Q: What does DFT (r2SCAN) give for Cu incorporated on the Cr sublattice in Cr2InS4 (I4_1/amd, no. 141) (1 in 8)?
A: The a-axis length is 7.329 Å, the unit cell dimension c is 10.28 Å, the mean dopant–neighbour distance over the 6 closest atoms is 2.469 Å and the volume change per atom is -1.410 %.

Task: estimate the DFT (PBEsol) result for Sr3Al2Ge2 (010) (Immm, no. 71) (7.2 Å film).
Answer: surface energy 0.90 J m-2

Task: estimate the hybrid DFT (HSE06) result for SrPtH4 (001) (Immm, no. 71) (10.5 Å film).
Answer: calculated Eg (direct) 2.894 eV

Q: What does hybrid DFT (HSE06) give for Ti3Pt2PdZn2Al (010) (Amm2, no. 38) (6.4 Å film)?
A: The calculated band gap Eg is 0.00 eV.

Task: estimate the DFT (PBEsol) result for a neutral N vacancy (4-fold site) in Ca5TaN4F2 (Amm2) (36-atom cell) (remark: doubtful: the cell isn't fully relaxed).
Answer: D(E) averaged from about 0.4 eV below to about 0.4 eV above EF 0.225 states/eV per atom

Task: estimate the TASK result for Sb incorporated on the B sublattice in magnesium boron nitride (P4/mmm, no. 123) (1 in 8) (remark: doubtful: the moment doesn't fit the electron count, so bands are partly filled on this k-mesh).
Answer: total spin moment per cell 0.667 μB and largest local magnetic moment (spin contribution) 0.185 μB

Task: estimate the DFT (PBEsol) result for K3CrH6 (110) (Fm-3m, no. 225) (5.9 Å film).
Answer: largest local magnetic moment (spin contribution) 2.215 μB

Task: estimate the N12 result for Sc8CoAu5Cu2 (I4/mmm).
Answer: D(E) averaged from about 0.4 eV below to about 0.4 eV above EF 0.866 states/eV per atom and spin polarization around the Fermi energy -0.25 %